First-principles data

compound, symmetry, theory, result
Pb4Sn4Se5STe2, Fmm2, DFT-r2SCAN, average bond length from Se to its 6 closest atoms 3.091 Å
Mg3SnSTeSe2, Cm, DFT-HSE06, average bond length from Se to its 6 closest atoms 2.853 Å; average bond length from Te to its 6 closest atoms 2.979 Å
PbSn5Se6, C2/m, DFT-PBEsol, average bond length from Se to its 6 closest atoms 2.988 Å
Mg4TeSeS10, P-1, DFT-r2SCAN, average bond length from Se to its 6 closest atoms 2.645 Å